Calculated properties

Calculations on tetragonal C2V3 (No. 127) with DFT (PBEsol) yield a bulk elastic modulus of 309 GPa.